{"formula": "Ca4PNbS8", "sg": "C2/m, #12", "xc": "PET-MAD-S 1.6 (machine-learned potential)", "K_0 [GPa]": 57}
{"formula": "Al4PAs3", "sg": "Pmm2, #25", "xc": "r2SCAN", "K_0 [GPa]": 80}
{"formula": "h-BN-type magnesium oxide", "experiment": "MgO (Fm-3m): bulk modulus = 159.9 GPa", "xc": "PBE+D3(BJ)", "K_0 [GPa]": 131}
{"formula": "MnRh2Lu", "sg": "Fm-3m, #225", "xc": "PET-OMat-S (machine-learned potential)", "K_0 [GPa]": 134}
{"formula": "face-centered cubic copper", "experiment": "bulk modulus = 139 GPa (99.90% pure)", "xc": "MEAM (force field)", "K_0 [GPa]": 142}
{"formula": "TiHfGe2Si2", "sg": "C2", "xc": "SevenNet-l3i5 (machine-learned potential)", "K_0 [GPa]": 109}
{"formula": "Ga5AlAs5P", "sg": "P3m1", "xc": "MACE-MPA-0 (machine-learned potential)", "K_0 [GPa]": 73}
{"formula": "CaLaLi4Ge4", "sg": "C2/m", "xc": "PET-OMAD-S (machine-learned potential)", "K_0 [GPa]": 41}